Computed values

compound & symmetry & system & theory & remark & result & observed \\
\hline
RhAuO2 & No. 194 & (10-10) facet, 5.3 Å slab & HSE06 & - & computed E_gap 0.98 eV & - \\
Pt2ZrS2Se4 & No. 8 & - & r2SCAN+D3(BJ) & - & computed E_gap 0.78 eV & - \\
Ir2Lu5 & No. 15 & (110) facet, 11.6 Å slab & r2SCAN+SOC & - & work function φ 3.20 eV & - \\
InSbS2Se & No. 11 & 2D sheet, 1 ML & HSE06+D3 & - & computed direct band gap 2.295 eV & - \\
Al3PdZr2 & No. 194 & Li_Pd, 1 in every 6 substituted & mBEEF & - & electronic DOS in a window of about ±0.4 eV centered on the Fermi energy 0.815 states/eV per atom & - \\
CuYSrS3 & No. 63 & As_S (5-fold site), 1 in every 18 substituted & r2SCAN+rVV10+SOC & doubtful: it includes the strain energy of another functional's geometry & substitution energy E_sub 3.08 eV & - \\
MgYAu4Al2 & R-3m & neutral Au vacancy (14-fold site), 32-atom cell & PBEsol & - & electronic DOS in a window of about ±0.4 eV centered on the Fermi energy 0.384 states/eV per atom & - \\
BiZn2ScO6 & No. 146 & Sc_Zn^{0} (site 1 of 2), 40-atom supercell, referenced to the pure elements & SevenNet-l3i5 (machine-learned potential) & - & formation energy E_f -5.56 eV & - \\
In2Zr & - & thin film exposing the (001) face, ≈14 Å thick, In → Sn substitution at the outermost In sites & HISS & - & work function φ 3.82 eV & - \\
β-Li3PO4 & No. 31 & N_O (site 3 of 3), 1 in every 16 substituted & r2SCAN & - & computed widest gap in the density of states around E_F 4.263 eV; computed energy separation between the highest filled and lowest empty states 1.502 eV & undoped Li3PO4 (γ, Pnma): band gap = 8.0 eV (single crystal) \\
Ni6MgAs3P & No. 187 & - & MACE-MPA-0 (machine-learned potential) & - & elastic Debye temperature θ_D 300.9 K & - \\
AlZn5Sr6 & No. 65 & Ba_Sr (8-fold site), 16.7% Ba-doped & BEEF-vdW & - & electronic DOS in a window of about ±0.4 eV centered on the Fermi energy 0.740 states/eV per atom & - \\
ordered Cd0.6Hg0.4Se0.4Te0.6 & No. 8 & (010) facet, 4.5 Å slab & PET-MAD-S 1.6 (machine-learned potential) & - & surface energy per unit area 0.21 J/m2 & - \\
PbBrI & R-3m & Te substituting for I, 1 in 8 & HSE06 & - & computed widest gap in the density of states around E_F 1.966 eV; computed energy separation between the highest filled and lowest empty states 0.000 eV; cell spin magnetic moment 1 Bohr magnetons; maximum local spin moment 0.395 Bohr magnetons & - \\
Zn2SrAs2 & No. 139 & - & HSE06 & - & computed E_gap 0.68 eV & - \\
In2YBa & No. 123 & - & PET-OMat-S (machine-learned potential) & without LO-TO splitting & top zone-centre optical mode 114 cm-1 & - \\
VTi2Si2 & No. 127 & (100) facet, 12.9 Å slab & PBEsol & - & work function φ 4.09 eV & - \\
Pt2V3 & No. 69 & - & SOGGA & - & computed E_gap 0.00 eV & - \\
PtNi2Ga & I-4m2 & (100) surface, 5.6 Å film & optB88-vdW & - & work function φ 4.84 eV & - \\
namansilite (MnNaSi2O6) & - & V_O^{0} (site 1 of 3), 40-atom supercell, referenced to the pure elements & PBEsol & - & formation energy E_f 5.09 eV & - \\
BiGaNi5 & No. 123 & - & SOGGA & - & electronic DOS in a window of about ±0.4 eV centered on the Fermi energy 0.744 states/eV per atom & - \\
monoclinic BaBiO3 & C2/m & - & PBEsol & - & electronic DOS in a window of about ±0.4 eV centered on the Fermi energy 0.085 states/eV per atom & - \\
zinc-blende AlAs & F-43m & neutral Al vacancy, 54-atom cell & HSEsol & - & computed widest gap in the density of states around E_F 0.904 eV; maximum local spin moment 0.304 Bohr magnetons & undoped AlAs (F-43m): band gap = 2.2 eV (0 K) \\
Sn2RhCa & No. 63 & (001) facet, 11.2 Å slab & r2SCAN & - & electronic DOS in a window of about ±0.2 eV centered on the Fermi energy 0.465 states/eV per atom & - \\